Simulation summary

HSE gives ScPt2Ga (space group P63/mmc) a lowest optical phonon at the zone centre (negative if imaginary) of 59.33 cm⁻¹.
r²SCAN predicts that wolframite-type ScTaO4 (space group P2/c) (-1% uniaxial strain along [010]) has a lattice constant a of 4.830 Å, a lattice constant b of 5.633 Å, a lattice constant c of 5.116 Å, a density of 6.920 g/cm³, a mean distance to the nearest neighbour of 1.952 Å and a shortest distance from Sc to its first shell of neighbours of 2.077 Å.
LDA predicts that Ca2SnPtO6 (space group C2/m) has a hole mass (harmonic mean over directions) of 2.830 m_e and an energy of mixing from CaPtO3 and CaSnO3 in the Cmcm structure of 11.37 meV/atom.
r²SCAN predicts that orthorhombic perovskite YInO3 (P = 6 GPa) has a lattice constant a of 5.780 Å, a lattice constant b of 7.958 Å, a lattice constant c of 5.429 Å, a density of 6.695 g/cm³, a mean distance to the nearest neighbour of 2.145 Å and a shortest distance from In to its first shell of neighbours of 2.116 Å.
GGA-PBEsol gives Y7InO12 (space group Pm) a formation energy of -3.29 eV/atom.
HSE gives ZrTiPdPtSi2 (space group I212121) a theoretical band gap of 1.35 eV.
SevenNet-0 (machine-learned potential) gives Nb3CrC4 (space group Pm-3m) a formation energy of -0.28 eV/atom.
BEEF-vdW predicts that Nb2MoAl9 (space group Fmmm) (remark: doubtful: the cell and its end members may not have kept one structure) has an energy of mixing from NbAl3 and MoAl3 in the I4/mmm structure of -3.781 meV/atom.
HSE predicts that Ti2CuGe (space group P4/mmm) (under biaxial strain of -0.5% in the (001) plane) has a density of states within about 0.2 eV of the Fermi level of 0.677 states/eV per atom, a mean Fermi velocity of 3.452 10⁵ m/s, an energy relative to the unstrained cell of 0.431 meV/atom and a mean in-plane stress, positive in tension of -0.938 GPa.
SevenNet-l3i5 (machine-learned potential) gives Hf2CS (space group R-3m) a lowest optical phonon at the zone centre (negative if imaginary) of 97.57 cm⁻¹.
r²SCAN gives Ba3SrMg2As4 (space group Cm) a static dielectric constant of 15.5.
r²SCAN gives Rb2PtSe2 (space group Immm) (under biaxial strain of +2.4% in the (100) plane) an energy relative to the unstrained cell of 5.895 meV/atom and a mean in-plane stress, positive in tension of 1.272 GPa.